Simulation summary

Ru(0001)-p(2×2)-O (θ = 1/4, hcp sites), Cl atom (bonded to 3 Ru of the surface) of reacted SnCl4 (split into Cl3Sn (on O and Ru) and Cl (on Ru)), 0.99 nm⁻² coverage
functional: r2SCAN ΔSCF on r2SCAN+rVV10 geometries
remark: not checked against measurements; other products may be lower
Cl 2p3/2 binding energy shift relative to Cl bonded to Sn in gas-phase SnCl₄ (work function of the adsorbate-free surface added): -2.62 eV
Cl 2p3/2 XPS shift due to initial-state effects, relative to Sn-bound Cl in SnCl₄ vapor, after adding the work function of the surface without adsorbate: 0.43 eV
final-state relaxation contribution to the Cl 2p3/2 chemical shift from chlorine bonded to tin in the free SnCl₄ molecule, vacuum-referenced by adding the adsorbate-free surface's work function: -3.05 eV